First-principles data

AlB2-type BaGa2 (P6/mmm) was studied in DFT-PBEsol (remark: without LO-TO splitting), where its highest zone-center phonon equals 199 cm-1.
Mg2Zn3S4Te (R3m) was studied in PET-OMAD-S (machine-learned potential), where its bulk modulus equals 59 GPa.
Cu2ZnI4 (I-42m) was studied in GFN1-xTB (tight binding) (remark: without LO-TO splitting), where its highest zone-center phonon equals 188 cm-1.
ordered Cd₀.₈Mg₀.₂Te (Imm2) was studied in DFT-PBEsol, where its volume equals 34.0 Å³/atom.
Al₂RuPd (Fm3̄m) was studied in DFT-HSE06, where its formation energy equals -0.99 eV/atom.
Within MACE-MPA-0 (machine-learned potential), BaSrPtSi (R3m) is found to have a bulk modulus of 20 GPa.
CsLi2RhCl6 (R-3) was studied in DFT-PBEsol, where its static dielectric constant equals 6.1.
Mo₂RhAl₉ (P312) was studied in DFT-PBEsol, where its resistivity at 300 K equals 46.2 μΩ cm.